Calculated properties

GaAl3O6 (space group Cm), +1.6% uniaxial strain along [001], other dimensions held by DFT (PBEsol) -> mean distance to the nearest neighbour 1.811 Å, shortest distance from Al to its first shell of neighbours 1.770 Å, longest distance from Al to its first shell of neighbours 2.027 Å
SnGe3Se2Te2 (space group Pm, monoclinic), (001)-plane biaxial strain: -3%, cell clamped out of plane by rev-vdW-DF2 -> mean distance to the nearest neighbour 2.688 Å, shortest distance from Se to its first shell of neighbours 2.562 Å, longest distance from Se to its first shell of neighbours 3.008 Å